Simulation summary

crystal & symmetry & system & functional & remark & dislocation binding energy with the Fermi level at the middle of the band gap, positive if attractive, defect charge -1 in the bulk and 0 at the dislocation core [eV] & binding energy to the dislocation in charge state +1 (positive = attractive) [eV] & binding energy to the dislocation in charge state 0 (positive = attractive) [eV] & binding energy to the dislocation in charge state -1 (positive = attractive) [eV] \\
\hline
hexagonal SiC & P6$_{3}$mc & Ni substituting for Si at the C-core vacancy-type Frank partial dislocation, 4H polytype, b = 1/4[0001], ξ along ⟨11-20⟩, faulted (0001) plane, lowest-energy core among those searched, 12.3 Å line length per defect & r2SCAN & this method missed its lab check in Si; the core shifts or is rebuilt, so it depends on the defects' spacing & 2.14 & 3.00 & 2.68 & 1.83 \\